DFT results

## Si-Si cleavage by HF2⁻(aq) in SiGe modeled as the SiH2(OH)-Si(SiH3)(GeH3)2 cluster, 3 additional explicit H₂O, etchant at 1 mol L⁻¹, associative reaction path
ωB97M-V/SMD//B3LYP-D4 results
remark: this method missed its lab check
electronic energy of the product complex relative to the isolated reactants: -164.9 kJ/mol

## the aqueous cleavage of the Ge-O bond of Ge(OH)3-OSi(OH)3 (a cluster model of SiGe's oxide) by H2O2 (keeping its O-O bond), 3 further explicit waters, etchant at 1 mol/L, associative path
ωB97M-V/SMD//B3LYP-D4 results
remark: this method missed its lab check
electronic energy of the product complex relative to the isolated reactants: -37.5 kJ/mol